Simulation summary

With r2SCAN meta-GGA, we obtain for Co₆ZrSi₆ (space group P6/mmm) (remark: metallic, and in good metals electrons carry most of the heat) a bulk/shear modulus ratio of 1.52, a v_l of 7.87 km s⁻¹, a transverse speed of sound of 4.66 km s⁻¹, a mean acoustic wave velocity of 5.16 km s⁻¹, a Debye temperature T_D of 675 K and a minimum lattice thermal conductivity of 1.8 W/m-K.